Simulation summary

Compound; Symmetry; Functional; DOS within ~0.4 eV of EF [states/eV per atom]
Ta3Ir4Al; P4/mmm; rSCAN; 0.581